Within full matrix elements in PBEsol, on HSE06's bands, TlLaS2 [R-3m] (carriers: holes) is found to have a mobility of holes computed using the full matrix elements of 70 cm2/V·s.
cubic K2O3Sn2 (carriers: holes) was studied in full matrix elements in PBEsol, on HSE06's bands, where its mobility of holes computed using the full matrix elements equals 210 cm2/V·s.
Within full matrix elements in PBEsol, on HSE06's bands, Bi2O2Se [I4/mmm] is found to have a mobility of holes computed using the full matrix elements of 21 cm2/V·s.
half-Heusler LuNiSb (carriers: holes) was studied in full matrix elements in PBEsol, on HSE06's bands, where its mobility of holes computed using the full matrix elements equals 1000 cm2/V·s.
Within full matrix elements in PBEsol, on HSE06's bands, WMoS4 [P-6m2] (carriers: holes) is found to have a mobility of holes computed using the full matrix elements of 550 cm2/V·s.
half-Heusler AsCoZr (carriers: holes) was studied in full matrix elements in PBEsol, on HSE06's bands, where its mobility of holes computed using the full matrix elements equals 74 cm2/V·s.
ordered W0.5Mo0.5Se2 [P-6m2] (carriers: holes) was studied in full matrix elements in PBEsol, on HSE06's bands, where its mobility of holes computed using the full matrix elements equals 1000 cm2/V·s.
Al2SnTe [I-42d] (carriers: holes) was studied in full matrix elements in PBEsol, on HSE06's bands, where its mobility of holes computed using the full matrix elements equals 220 cm2/V·s.
SeTeW [P6_3mc] (carriers: holes) was studied in full matrix elements in PBEsol, on HSE06's bands, where its mobility of holes computed using the full matrix elements equals 330 cm2/V·s.
CoNbSn half-Heusler (carriers: holes) was studied in full matrix elements in PBEsol, on HSE06's bands, where its mobility of holes computed using the full matrix elements equals 72 cm2/V·s.
Within full matrix elements in PBEsol, on HSE06's bands, Au2BrRb3 [I4/mmm] is found to have a mobility of holes computed using the full matrix elements of 6 cm2/V·s.
Within full matrix elements in PBEsol, on HSE06's bands, BiLa3S6 [R-3] is found to have a mobility of holes computed using the full matrix elements of 7 cm2/V·s.
Within full matrix elements in PBEsol, on HSE06's bands, AgAl2SbTe2 [I-4m2] (carriers: holes) is found to have a mobility of holes computed using the full matrix elements of 430 cm2/V·s.
Within full matrix elements in PBEsol, on HSE06's bands, beta-GaSe [P63/mmc] (carriers: holes) is found to have a mobility of holes computed using the full matrix elements of 100 cm2/V·s.
Ag3Sb4Tm3 [I-43d] (carriers: holes) was studied in full matrix elements in PBEsol, on HSE06's bands, where its mobility of holes computed using the full matrix elements equals 24 cm2/V·s.
AuRbS [Cmcm] (carriers: holes) was studied in full matrix elements in PBEsol, on HSE06's bands, where its mobility of holes computed using the full matrix elements equals 7 cm2/V·s.
Within full matrix elements in PBEsol, on HSE06's bands, wurtzite AsB (carriers: holes) is found to have a mobility of holes computed using the full matrix elements of 5600 cm2/V·s.
AgPt2Sn3TmZr2 [P3m1] (carriers: holes) was studied in full matrix elements in PBEsol, on HSE06's bands, where its mobility of holes computed using the full matrix elements equals 110 cm2/V·s.
Within full matrix elements in PBEsol, on HSE06's bands, InIrLiTa [F-43m] (carriers: holes) is found to have a mobility of holes computed using the full matrix elements of 86 cm2/V·s.
Within full matrix elements in PBEsol, on HSE06's bands, CoSiV [F-43m] (carriers: holes) is found to have a mobility of holes computed using the full matrix elements of 58 cm2/V·s.
BeCd2HgTe4 [I-42m] was studied in full matrix elements in PBEsol, on HSE06's bands, where its mobility of holes computed using the full matrix elements equals 110 cm2/V·s.
β-O5V2 [P2_1/m] was studied in full matrix elements in PBEsol, on HSE06's bands, where its mobility of holes computed using the full matrix elements equals 3 cm2/V·s.
Within full matrix elements in PBEsol, on HSE06's bands, AgGaSi2As2P2 [C2] (carriers: holes) is found to have a mobility of holes computed using the full matrix elements of 180 cm2/V·s.
Ca4SbBr5 [Cmmm] (carriers: holes) was studied in full matrix elements in PBEsol, on HSE06's bands, where its mobility of holes computed using the full matrix elements equals 15 cm2/V·s.
Cd2Si2AsP3 [C2] (carriers: holes) was studied in full matrix elements in PBEsol, on HSE06's bands, where its mobility of holes computed using the full matrix elements equals 390 cm2/V·s.
InLiNbRh [F-43m] (carriers: holes) was studied in full matrix elements in PBEsol, on HSE06's bands, where its mobility of holes computed using the full matrix elements equals 410 cm2/V·s.
Within full matrix elements in PBEsol, on HSE06's bands, c-BN (carriers: holes) is found to have a mobility of holes computed using the full matrix elements of 360 cm2/V·s.
β-As2Mg3 [P-3m1] (carriers: holes) was studied in full matrix elements in PBEsol, on HSE06's bands, where its mobility of holes computed using the full matrix elements equals 120 cm2/V·s.
Within full matrix elements in PBEsol, on HSE06's bands, N2PSm [Pmmn] is found to have a mobility of holes computed using the full matrix elements of 36 cm2/V·s.
Within full matrix elements in PBEsol, on HSE06's bands, O2Pd [P-3m1] (carriers: holes) is found to have a mobility of holes computed using the full matrix elements of 36 cm2/V·s.
CuN2P [I-42d] (carriers: holes) was studied in full matrix elements in PBEsol, on HSE06's bands, where its mobility of holes computed using the full matrix elements equals 13 cm2/V·s.
AgAl2AsTe2 [I-4m2] (carriers: holes) was studied in full matrix elements in PBEsol, on HSE06's bands, where its mobility of holes computed using the full matrix elements equals 310 cm2/V·s.